First-principles data

Formula  Space group  Theory  Volume [Å³ per atom]
In3Ga3As2Sb4  C222  DFT-PBEsol  23.3